DFT results

When interstitial oxygen in amorphous gallium zinc oxide (Ga:Zn = 1:2) (where, in charge state 0, a peroxide bond joins an O bound to Ga (1.95 Å) and Zn (2.07, 2.25 Å) with an O bound to Zn (2.07, 2.09 Å), EF at the conduction band bottom, referenced to half the energy of O2) is calculated with DD-PBE0 (remark: a learned potential made the glass; not checked against measurements, and a related check on crystals missed; a single hole may be bound too weakly; one site in one model), the E^f (q = -1) is -1.10 eV. We ran r2SCAN+rVV10 on a Mo adatom on bare ZrN(100) (remark: this method missed its lab check on metal adatoms; the program warned about an electronic state) and found that its E_ads (vs. isolated atom, negative = bound) is -2.611 eV. We ran CCSD(T)//ωB97X-D3(BJ) on the gas-phase dissociative ionization e⁻ + SiHEt2 → SiHEt + C2H5⁺ + 2 e⁻ (remark: not checked against measurements) and found that its thermodynamic threshold energy at 0 K is 10.66 eV. We ran a collision-limit estimate on ωB97M(2)//PBE0-D3(BJ) on the gas-phase reaction Mg(nPr)Cl → MgCl + nPr (remark: not checked against measurements) and found that its log10 of the upper-bound first-order rate constant (s⁻¹) in the high-pressure limit at 200 °C is -8.1, its log10 of the upper-bound first-order rate constant (s⁻¹) in the high-pressure limit at 300 °C is -3.5 and its log10 of the upper-bound first-order rate constant (s⁻¹) in the high-pressure limit at 400 °C is -0.2. We ran HSE06 + one-dimensional multiphonon theory on interstitial H next to a monovacancy in diamond cubic Si (spin state with total moment 0 μB for defect charge +1 and 1 μB for defect charge 0) (remark: from an extrapolated curve; such values missed their lab check badly, and real capture can be far faster) and found that its hole trapping cross-section at 300 K, direct multiphonon mechanism, trap charge 0 before capture is 2.7e-14 cm², its hole trapping cross-section at 150 K, direct multiphonon mechanism, trap charge 0 before capture is 4.3e-14 cm², its hole trapping cross-section at 450 K, direct multiphonon mechanism, trap charge 0 before capture is 1.9e-14 cm², its direct multiphonon hole capture coefficient at 300 K for the defect in charge state 0 is 4.2e-07 cm³/s and its thermal activation energy of σp near 300 K, hole capture by the defect in charge state 0 is -0.02 eV. We ran PBEsol on HSE06 geometries on a substitutional B impurity at the Si site in beta-Si3N4 (charge 0, spin 1/2, about Cs symmetry, nucleus: Si with 4 N at 1.73 to 1.76 Å, 3.25 Å from the atom with the most spin, mean of 2 alike) (remark: the isotropic part lacks core polarization) and found that its isotropic hyperfine constant a(²⁹Si) is 4.57 MHz and its ²⁹Si anisotropic hyperfine parameter b (with A∥ = a + 2b) is -0.39 MHz. We ran r2SCAN+rVV10//rev-vdW-DF2 on the reaction TaF* → Ta* + F* on N-terminated ε-TaN(10-11) (remark: the same calculation in rev-vdW-DF2 missed its lab check) and found that its intrinsic activation energy of the surface step, from the adsorbed reactant is 1.40 eV. We ran scalar-relativistic r2SCAN on a pair of neutral Cu and Nb atoms in vacuum (lowest-energy electronic solution found) and found that its energy of the highest occupied orbital at an internuclear distance of 2.2 Å is -4.05 eV. We ran RPBE//PBE0-D3(BJ) on the gas-phase reaction Al(CH3CH(CH3)O)Cl2 → Al(CH3)Cl2 + CH3CHO (remark: not checked against measurements) and found that its molar enthalpy of reaction at 298 K is 102.8 kJ mol⁻¹. We ran r2SCAN on In-doped SiGe (F-43m, 8.7×10²⁰ cm⁻³, 3.7% of Ge sites substituted) (neutral dopants arranged periodically in an ordered alloy, fixed undoped r2SCAN cell, without spin-orbit interaction) (remark: not checked against measurements) and found that its Ev(doped) − Ev(undoped) for the lowest sublevel of the split edge is -0.601 eV, its spectral weight in the lowest-energy level arising from valence band edge splitting is 15 %, its doping shift ΔEv of the second-lowest-energy component of the split VB edge is 0.225 eV and its spectral weight of the second-lowest sublevel of the split valence band edge is 83 %. We ran r2SCAN on a substitutional Ca impurity at the Sn site in rutile SnO2 (P42/mnm) and found that its no. of unpaired electrons for defect charge 0 is 0.0, its no. of unpaired electrons for defect charge -1 is 1 and its no. of unpaired electrons for defect charge -2 is 0.0. When initially bare Mo(110), after adsorbing 3.6 H per nm² (0.84 nm² cell) is calculated with rev-vdW-DF2//r2SCAN+rVV10 (remark: r2SCAN+rVV10 missed its lab check on level shifts), the work function is 4.79 eV and the change in surface work function compared with the surface before modification is 0.02 eV.